At the r²SCAN+rVV10//rev-vdW-DF2 level, the reaction SiH3N(C(CH3)(NCH(CH3)2))(CH(CH3)2)* → SiH2N(C(CH3)(NCH(CH3)2))(CH(CH3)2)* + H* on Ni-terminated δ-Ni2Si(100) (axes b < a < c) (remark: the same calculation in rev-vdW-DF2 missed its lab check; a lower, chelated state may have been missed; it probably has a faster way to split) shows a transition-state energy relative to the adsorbed reactant of 0.00 eV. According to optB88-vdW//rev-vdW-DF2, the dissociation of adsorbed CH3OH to adsorbed CH3O and H on Ir(111) with 3.1 preadsorbed acetylacetonate ligands per nm² (1.61 nm² cell, acac: acetylacetonate) (remark: the same calculation in rev-vdW-DF2 missed its lab check on clean surfaces' barriers; the layer has a lower arrangement that the search missed; the layer rearranges into a higher form than its reference, and a lower one may exist; the search may have missed a lower arrangement of the layer) has a transition-state energy relative to the adsorbed reactant of 0.98 eV and a transition-state energy referenced to the vapor-phase reactant of 0.47 eV. At the transition-state theory on r²SCAN+rVV10 level, a single Co adatom on Cu(110) under 3% of biaxial tension (remark: not checked against measurements; the adatom is metastable, as it's lower once it enters or rearranges the surface; the prefactor is assumed, and may be tenfold off) shows a surface exchange rate per path for the adatom at 25 °C of 1.5e+06 s⁻¹, a surface exchange rate per path for the adatom at 100 °C of 2.6e+07 s⁻¹, a surface exchange rate per path for the adatom at 250 °C of 6.8e+08 s⁻¹ and a surface exchange rate per path for the adatom at 400 °C of 4.2e+09 s⁻¹. At the LDA on r²SCAN+rVV10 geometries level, a shorted capacitor of tetragonal (P4mm) PbZr0.5Ti0.5O3 (001) between Ni-ended NiAl(001) electrodes (16 cation planes thick, ending in (Zr,Ti)O2 below and PbO above, ordered alloy, CsCl-type NiAl strained to fit the film, abrupt single-domain model, polarized toward the top interface) (remark: not checked against measurements) shows an out-of-plane E-field in the film (negative if depolarizing) of -2.0 MV/cm. According to TASK on r²SCAN geometries, ZnSe (F-43m) with Cu on 3.12% of the Zn sites (6.9×10²⁰ cm⁻³) (periodic array of neutral dopants, at the undoped r2SCAN lattice, no spin-orbit coupling) (remark: not checked against measurements; its carriers are neither clearly free nor bound; the valence band edge is ill-defined) has a dopant-induced shift ΔE of the lowest-lying sublevel of the minority-spin valence-band edge of -0.300 eV, a VBM spectral weight in the lowest of its split levels (minority spin) of 35 %, a doping-induced shift of the second-lowest level of the split valence band edge (minority spin) of 0.279 eV and a minority-spin spectral weight of the second-lowest level of the split valence band edge of 64 %. At the DFT (PBEsol) level, niobium diffusion along the (10-12)[1-210] symmetric tilt grain boundary in hexagonal close-packed ruthenium (remark: the same calculation in r2SCAN missed its lab check) shows a segregation energy relative to the most stable site in bulk Ru (negative = favourable) of -0.62 eV. According to RPBE//rev-vdW-DF2, the reaction SiH3Cl* → SiH2Cl* + H* on Si-terminated CoSi2(111) precovered with 1.8 PF3 per nm² (lateral cell area: 1.12 nm²) (remark: not checked against measurements) has an energy change of the surface reaction, each species adsorbed on its own of -0.65 eV. At the DFT (PBEsol) level, antipolar o-Hf0.5Zr0.5O2 (Pbca) with Sn substituted at 6.25% of the cation sites (epitaxially strained to the (111) plane of the polar phase at -2% biaxial strain, in its own lowest-energy orientation, single Hf15Zr15Sn2O64 SQS) (remark: not checked against measurements) shows a computed energy band gap (counting any defect levels) of 3.8 eV. According to r²SCAN+rVV10, the band of the antisymmetric Si-O stretch of O bonded to two Si (one mode per cell) at the reacting site after the step O-H* + SiMe3(OMe) → O-SiMe2(OMe)* + CH4 on Q³ α-cristobalite SiO2(101) surface (4.9 SiOH nm⁻²) (A_cell = 1.6 nm²) (remark: the product may have lower forms) has an average interatomic distance in the bonds that stretch of 1.609 Å and a Cartesian interatomic force constant along the bond of 27.4 eV/Å². According to DFT (PBEsol), single-layer α-In2Se3-structured In2SeTe2 with atomic planes Te/In/Se/In/Te from the bottom up (coherent switching, fixed cell) (remark: not checked against measurements; the gap closes away from the polar form, so it's sensitive to the k-mesh) has an energy barrier for polarization switching of 113.42 meV per 5-atom cell. At the r²SCAN+rVV10 level, a regular Si-Si bond near the interface of SiO2 on Si0.5Ge0.5(001) strained to Si (1.6 Å into the Si0.5Ge0.5 from interface 1, total charge 0, reaction: Si-Si + HCl → Si-Cl + H-Si) (remark: one path at one site in one model; more than one step, with one saddle converged; not checked against measurements) shows a transition-state energy, E_TS, with the bare neutral site and HCl in the gas phase as the energy zero of 1.54 eV. According to r²SCAN+rVV10, the reaction Si-N + HBr → Si-Br + H-N of one molecule with one Si-N bond in amorphous-phase Hf2Si2O5N2 (attack on Si bonded to 2 O and 2 N, at one 1.78 Å bond chosen for a low-energy TS, the leaving N linked to 1 Si and 3 Hf with angles of 98°, 112° and 136° to that bond) (remark: barely checked against measurements; a learned potential made the glass; other bonds change too; probably about 0.2 eV too low, to judge by coupled cluster on molecules; the search is unsure in glasses with a metal; the highest of 2 saddles; a higher saddle may lie on the way) has an energy of the activated complex relative to the free gas and the bare glass of 1.96 eV. According to DFT (r2SCAN), a Sc–Sc defect pair (Sc_Ti–Sc_Ti) in antiferrodistortive STO (charge 0, atom: O with 2 Sc at 1.98 to 2.02 Å and 2 Sr at 2.47 to 2.56 Å, 2.0 Å from the defect) has a ground-state Bader charge of O of -1.40 e and a defect-induced change in the Bader charge on oxygen of -0.09 e. At the PBEsol on HSE06 geometries level, Pd on Al's site in wurtzite AlN (P63mc) (charge -2, spin 1/2, about Cs symmetry, nucleus: Al with 4 N at 1.81 to 1.91 Å, 3.2 Å from the atom with the most spin) shows a ²⁷Al quadrupolar coupling constant of -6.17 MHz and a site spin magnetisation (Voronoi-cell integration) of 0.003 electrons. At the PBEsol ΔSCF on r²SCAN+rVV10 geometries level, a C atom (in C2H5S; bonded to 2 H, C and S) of reacted EtSH (split into C2H5S (on Zn) and H2O (with OH from the slab, with no bond to the surface)) on hydroxylated wurtzite ZnO(10-10) slab with surface densities of 3.0 terminal OH, 3.0 bridging OH and 3.0 H2O per nm² (surface concentration Γ = 0.75 nm⁻²) (remark: not checked against measurements; other products may be lower) shows a ΔE_B(C 1s) vs. C bonded to 2 H, C and S in the free CH3CH2SH molecule of -1.91 eV. According to DFT (r2SCAN), interstitial H in amorphous In-Ga-Zn oxide (In:Ga:Zn = 2:1:1) (171-atom sample no. 3, Fermi level at the conduction band minimum, against ½H2) (remark: a learned potential made the glass; the activation energy is too high, to judge by measurements) has an E_f + E_m (lowest formation energy, long-range migration barrier), q = +1 of -0.06 eV. According to DFT (r2SCAN), Lu on Hf's site next to Si on Hf's site in monoclinic HfO2 (P21/c) (charge -1) (remark: such values missed their lab check) has an O 1s binding energy shift relative to defect-free bulk in the initial-state approximation (single atom 3.1 Å from the defect centre) of -0.71 eV, an O 1s binding energy shift relative to defect-free bulk in the initial-state approximation (single atom 3.4 Å from the defect centre) of -0.32 eV, an O 1s binding energy shift relative to defect-free bulk in the initial-state approximation (single atom 3.7 Å from the defect centre) of -0.97 eV, an O 1s binding energy shift relative to defect-free bulk in the initial-state approximation (single atom 3.8 Å from the defect centre) of -0.35 eV, an O 1s binding energy shift relative to defect-free bulk in the initial-state approximation (single atom 3.9 Å from the defect centre) of -0.15 eV and an O 1s binding energy shift relative to defect-free bulk in the initial-state approximation (single atom 4.3 Å from the defect centre) of -0.79 eV. According to PBEsol on r²SCAN geometries, Li migration by the vacancy mechanism in Ni2Al3 (P-3m1) (on Ni's site, paired with a vacancy of Ni) (remark: the same calculation in r2SCAN missed its lab check; the whole cell distorts, so it may depend on the cell's size) has an activation energy for diffusion with a frozen-in vacancy concentration of 2.44 eV. At the HISS level, near-interfacial O_i defect in an a-Al2O3/a-In3GaZn2O8 stack (2.9 Å from interface 2 inside amorphous Al2O3, coordinated by 2 Al + 1 In in the +2 charge state and by 2 Al + 1 Zn in the -2 state) (remark: one site in one model; the defect moves or rebonds away from this site; the same calculation in HSE06 missed its lab check) shows a thermodynamic charge-state transition energy (+1/0) measured from the valence band top of amorphous In3GaZn2O8 of 1.39 eV. At the DD-PBE0 on HSE06 geometries level, a N–Mg defect pair (N_C–Mg_Si) in 4H-silicon carbide (4H polytype, charge +1, spin 1, on the hexagonal site of C and the quasi-cubic site of Si, about Cs symmetry, nucleus: Si with 4 C at 1.85 to 1.88 Å, 1.85 Å from the atom with the most spin, mean of 2 alike, the lower in isotropic coupling's size of 2 such) (remark: the isotropic part lacks core polarization) shows a ²⁹Si isotropic hf coupling (A_xx + A_yy + A_zz)/3 of 10.7 MHz and an anisotropic ²⁹Si hyperfine constant b (A∥ = a + 2b) of -0.54 MHz. According to hybrid DFT (HSE06), a vacancy–Mg defect pair (V_C–Mg_C) in diamond (carbon) (charge -2, spin 1, about D3d symmetry, nucleus: C with 4 C at 1.53 to 1.55 Å, 2.42 Å from the atom with the most spin, mean of 12 alike) has a ¹³C isotropic hyperfine parameter a_iso of 5.48 MHz, an axial component b of the carbon-13 hyperfine tensor (A∥ = a + 2b) of 1.17 MHz, a site spin magnetisation (Voronoi-cell integration) of 0.015 electrons, a PAW-sphere s spin population of the atom of 0.002 electrons and a local p-channel spin population (PAW-sphere projection) of 0.010 electrons. According to DFT (PBEsol), the layered Ruddlesden-Popper perovskite Ba4Hf3O10 ((001)-oriented film under 0% biaxial strain, space group I4/mmm) (remark: not checked against measurements; its symmetry isn't settled) has a computed energy band gap of 3.6 eV. According to optB86b-vdW, SnSSe(Se-Sn-S)/ZrSe2, halfway between AbC AcB and AbC BaC, SnSSe on top and its atoms listed from the bottom (site letters run upward, cations lowercase and anions uppercase, layers constrained to equal in-plane lattice constants) (remark: not checked against measurements) has a potential step ΔV (upper minus lower vacuum) of -295.8 mV. According to r²SCAN+rVV10, the band of the bend of PH bonded to Ga, In and P (the higher in wavenumber of 2 such; one mode per cell) at the reacting site before the step PH3(g) + H* → PH2* + H2(g) (at a surface P atom; with one H on each dimer) on H-covered In0.5Ga0.5P(001)-2×2 (1.3 nm² cell) (remark: not checked against measurements) has a per-cell infrared absorption intensity for light polarized normal to the surface of 0.1 km/mol.